Within r2SCAN, a defect pair of a sodium substitutional on zinc and a lithium interstitial defect in ZnO (Cs geometry, charge q = 0) (remark: the structure may be metastable in r2SCAN) is found to have a ⟨d(Li–O)⟩ over 2 O neighbors of the defect Li of 1.861 angstrom and a net spin magnetic moment of 0 μ_B.